Formula; Space group; Case; Theory; Remark; Threshold displacement energy (for any lasting damage) [eV]; Threshold displacement energy (for a Frenkel pair, not necessarily of the struck atom) [eV]
GaP; F-43m; recoiling P atom, bonded to 4 Ga, 144-atom cell at 0 K, kicked about 3° off [111], 68° from pointing at a bonded neighbour, on a line that passes 2.0 Å from the Ga atom 4.0 Å ahead; r2SCAN molecular dynamics; not checked against measurements; 11.4; 13.7